First-principles data

With HSE06 ΔSCF on r²SCAN+rVV10 geometries, we obtain for a Hf atom (bonded to 4 F, and to 3 O of the surface) of intact adsorbed HfF4 on 4H-SiC(0001) with a monolayer of OH (one on each top Si site) (adsorbed at an areal density of 1.02/nm²) (remark: not checked against measurements; an idealized termination; less sure for a transition metal in a compound) a ΔEB(Hf 4f7/2) relative to Hf bound to 4 F in HfF₄(g) of -3.24 eV.
Calculations on the reaction OH* + PhSH → SPh* + H2O (PhSH = benzenethiol) on OH-terminated amorphous SiO₂ (4.1 OH nm⁻²) (in-plane cell area 1.45 nm²) with r²SCAN+rVV10 (remark: this method missed its lab check on barriers; one patch of a glass that a learned potential made; the slab has a lower form) yield a reaction barrier from the adsorbed state of 1.83 eV and an apparent barrier (transition state vs. separated reactants) of 0.89 eV.
With scalar-relativistic ωB97M-V, we obtain for a two-atom system of uncharged Zr and Sn in free space (lowest state found, impact parameter b = 0, vs. Ecm) (remark: not checked against measurements) an internuclear separation at closest approach for E = 1000 eV of 0.699 Å and an internuclear separation at closest approach for E = 3000 eV of 0.4937 Å.
Calculations on an O vacancy capturing one H in amorphous In-Zn-O (In:Zn = 1:3) (site average) with HSE06 + transition-state theory with r²SCAN prefactors (remark: a learned potential made the glass; not checked against measurements; in r2SCAN it would probably ionise first at some sites) yield a log10 of the hop rate (s⁻¹) for the lowest-barrier jump of metal-bound H to form a hydroxyl, charge state +1, 100 °C of -2.2, a log10 of the hop rate (s⁻¹) for the lowest-barrier jump of metal-bound H to form a hydroxyl, charge state +1, 250 °C of 2.1 and a log10 of the hop rate (s⁻¹) for the lowest-barrier jump of metal-bound H to form a hydroxyl, charge state +1, 400 °C of 4.6.
With optB88-vdW//rev-vdW-DF2, we obtain for the loss of one F atom from adsorbed MoF₆ to the Mo(110) surface, leaving MoF₅* and F*, at a NH precoverage of 5.3 per nm² (slab cell with a surface area of 1.12 nm²) (remark: the same calculation in rev-vdW-DF2 missed its lab check on clean surfaces' barriers; the layer rearranges into a higher form than its reference, and a lower one may exist; DFT didn't follow the whole path; the saddle is mainly another motion than the bond's breaking; the clean surface's value is doubtful) a ΔEa,app (covered − clean), with gas-phase reference states of -0.54 eV.
With r²SCAN+rVV10, we obtain for SiMe3(NEt2) adsorbed on β-Si3N4(0001) with 6.0 F and 6.0 NH per nm² (molecular adsorption, coverage 0.67 nm⁻²) (remark: not checked against measurements) an adsorption energy E_ads (negative = exothermic) of -0.59 eV.
With ωB97M-V without VV10//ωB97X-D3(BJ), we obtain for gaseous MoHF2 (name: difluorohydridomolybdenum) an electric dipole moment of 0.54 D.
Calculations on Al(C₂H₅)₃* + ScI₃* → Al(C₂H₅)₃I* + ScI₂* on Al₃Sc(111) (Al/Sc termination) with harmonic transition-state theory on rev-vdW-DF2 (remark: this method missed its lab check on barriers) yield a log10 of the site-normalized forward rate constant in s⁻¹ at unit coverages, 200 °C of -1.3, a log10 of the site-normalized forward rate constant in s⁻¹ at unit coverages, 300 °C of 1.2, a log10 of the site-normalized forward rate constant in s⁻¹ at unit coverages, 400 °C of 3.0 and a log10(k_rev/s⁻¹) at 300 °C, per site at unit coverages of 10.0.
With rev-vdW-DF2//r²SCAN+rVV10, we obtain for the reaction C2H5S* + H2 → EtSH + H* at a full inhibitor layer of ethanethiol (bound by EtSH + OH* → C2H5S* + H2O; 4.5 per nm²) on OH-terminated amorphous Al₂O₃ (7.2 OH nm⁻²) (in-plane cell area 1.11 nm²) (remark: r2SCAN+rVV10 missed its lab check on layers' densities and losses; one patch of a glass that a learned potential made; the slab has a lower form) a reaction energy to the adsorbed products, relative to the separated reactants of 0.61 eV, a ΔE, separated reactants → separated products of 1.29 eV and a desorption energy of the gaseous by-product of 0.68 eV.
With r²SCAN+rVV10, we obtain for a C atom (in C4H9S; bonded to 3 H and C) of reacted BuSH (split into C4H9S (on Zr) and H (on O)) on hydroxylated m-ZrO₂(1̄11) at a bridging OH coverage of 4.5 nm⁻² (adsorbed at an areal density of 0.75/nm²) (remark: other products may be lower) a d(C–H) of 1.09 Å, a r(C-C) of 1.52 Å and a height relative to the topmost heavy atom of the surface before adsorption of 2.3 Å.
With ωB97M-V//r²SCAN+rVV10, we obtain for the reaction [C2H5S]* + Hf(NMe2)4 → NMe2* + [C2H5S]Hf(NMe2)3 (Hf(NMe2)4 = tetrakis(dimethylamido)hafnium) at a full inhibitor layer of ethanethiol (bound by EtSH + OH* → C2H5S* + H2O; 3.3 per nm²) on amorphous HfO2 with 6.7 OH per nm² (1.19 nm² cell) (remark: not checked against measurements; from a constrained structure, not a true saddle; one patch of a glass that a learned potential made; the products lie above the transition state) an apparent barrier (transition state vs. separated reactants) of -0.39 eV.
Calculations on an O vacancy capturing one H in amorphous In-Ga-O (In:Ga = 2:1) (averaged over 3 sites coordinated by 2 In and 2 Ga, EF at the CBM, referenced to ½O₂ and ½H₂) with hybrid DFT (HSE06) (remark: a learned potential made the glass; not checked against measurements) yield a ΔEf (charge +1) of 3.25 eV.
Calculations on a Ga atom (bonded to 4 O; 3.82 Å from the defect) at an O vacancy (charge +2; the missing O was bonded to 3 In; nearest metals In at 2.3 Å, In at 2.6 Å, In at 2.7 Å, Ga at 2.8 Å and Ga at 3.1 Å) in melt-quenched amorphous InGaZnO₄ (quench rate 3 K/ps) with DFT (r2SCAN) (remark: not checked against measurements; a learned potential made the glass; without the cell's charged background, about 0.2 eV higher per unit of positive charge; with the core hole its sign may differ) yield an initial-state chemical shift of the Ga 1s binding energy from its mean in the defect-free film of 0.22 eV and an initial-state chemical shift of the Ga 1s XPS binding energy from the same atom's defect-free value of 0.06 eV.
With scalar-relativistic ωB97M-V, we obtain for a two-atom system of uncharged Pd and Pb in free space (lowest state found, impact parameter b = 0, vs. Ecm) (remark: not checked against measurements; lacks spin-orbit coupling, which matters here) an internuclear separation at closest approach for E = 1 eV of 2.027 Å, an internuclear separation at closest approach for E = 3 eV of 1.931 Å, an internuclear separation at closest approach for E = 10 eV of 1.757 Å, an internuclear separation at closest approach for E = 30 eV of 1.542 Å and an internuclear separation at closest approach for E = 100 eV of 1.270 Å.
Calculations on the reaction Ge (second layer) + Si (top layer) → Ge (top layer) + Si (second layer) (direct exchange between the top two layers; the two bonded atoms swap places directly, with no adatom or vacancy to help) on Si(001)-(2×1)-Cl surface with the in-plane lattice strained +3.0% from its unstrained value (in-plane supercell area 2.51 nm²) with transition-state theory on RPBE//r²SCAN+rVV10 (remark: not checked against measurements) yield a log10 of the rate constant in s⁻¹ at 400 °C of -10.9, a log10 of the rate constant in s⁻¹ at 600 °C of -5.3, a log10 of the rate constant in s⁻¹ at 800 °C of -1.8 and a log10 of the rate constant in s⁻¹ at 1000 °C of 0.6.
With HSE06 ΔSCF on r²SCAN+rVV10 geometries, we obtain for a Br atom (in Br3Si; bonded to Si; one of 3 alike) of reacted SiBr4 (split into Br3Si (on Si) and Br (on Si)) on clean Si(100)-p(2×2) surface with asymmetric dimers (adsorbed at an areal density of 0.85/nm²) (remark: its lab check passed, but had no case like this; other products may be lower) a Br 3d5/2 core-electron binding energy (CEBE) from the adsorbate-free substrate's vacuum level on a scale anchored to one measured line of 74.86 eV.
With rev-vdW-DF2//r²SCAN+rVV10, we obtain for NH₂/fluorinated w-ZnO(101̄0) (11.9 F nm⁻²) (molecular adsorption, coverage 0.75 nm⁻²) (remark: not checked against measurements; the gap nearly closes, so it's sensitive to the cell and method; the surface is metastable, as it has a lower form; a bond of the surface opens) an adsorption energy E_ads (negative = exothermic) of -1.21 eV.
Calculations on adsorbed IrO₂ on Ir(111) with rev-vdW-DF2 (remark: this method missed its lab check) yield an E_ads (negative if bound) of -4.18 eV and a ΔEf (vs. Ir(s), H₂O(g), H₂(g)) of 2.11 eV.
Calculations on the fcc copper (111) junction with a 4-atomic-plane rock-salt TaN(001) liner (lowest layer named first, shared in-plane supercell holding 5:3:5 surface cells, peak strain 2.8%, angle between close-packed rows across the lower interface 14°, across the upper 14°, metal on both sides oriented alike) with DFT (r2SCAN) (remark: this method missed its lab check; an idealized interface) yield an adhesion energy per unit area at the upper Cu/TaN interface of 2.38 J/m^2.
With optB88-vdW//r²SCAN+rVV10, we obtain for a full inhibitor layer of butylamine (bound by BuNH2 → C4H10N* + ½ H2) on clean W(110) (1.48 nm² supercell, coverage of 6.1 molecules/nm²) (remark: r2SCAN+rVV10 missed its lab check on layers' densities and losses; this form may be reached only by further steps) a mean ΔEr per molecule of -1.62 eV and a reaction energy for reinstating the most weakly bound molecule in the layer of -1.13 eV.
Calculations on bulk GaN (P63mc) in which silicon occupies 6.25% of the nitrogen positions (impurity density 2.7×10²¹ cm⁻³) (periodically repeated neutral dopants, lattice constants fixed at the undoped r2SCAN values, no SOC) with DFT (r2SCAN) (remark: not checked against measurements; the valence band edge is ill-defined) yield a calculated mean energy of the lowest majority-spin impurity band in the gap (above the valence band edge) of 0.79 eV, a calculated bottom of the lowest majority-spin impurity band in the gap (above the valence band edge) of 0.46 eV, a calculated top of the lowest majority-spin impurity band in the gap (above the valence band edge) of 1.76 eV, an occupancy of the lowest majority-spin impurity band in the band gap of 97 %, a share on Si of the lowest majority-spin impurity band in the gap of 23 % and a share on Si's neighbors of the lowest majority-spin impurity band in the gap of 28 %.
Calculations on the reaction Ni(CH3COO)* + Cl* → Ni vacancy + NiCl(CH3COO)(g) at a top Ni atom (originally bonded to 5 Cl) on NiCl₂(101̄4) surface (1.44 nm² slab cell) with r²SCAN+rVV10 (remark: not checked against measurements) yield a desorption energy of the volatile etch product of 3.31 eV.
Calculations on the reaction 3 Mo(CO)6(g) + SiH3N(CH3)2(g) → Mo3Si(s) + CH3NCH2(g) + 18 CO(g) + 2 H2(g) with CCSD(T) with measured sublimation enthalpies and rev-vdW-DF2's formation energy of the solid yield a reaction enthalpy at 298 K of 7.56 eV.
With CCSD(T)//ωB97X-D3(BJ), we obtain for the gas-phase ion-pair formation e⁻ + SbH2(SiMe3) → SbH(SiMe3)⁺ (rearranged) + H⁻ + e⁻ (remark: not checked against measurements) a minimum energy thermochemically required for the reaction at 0 K of 9.68 eV.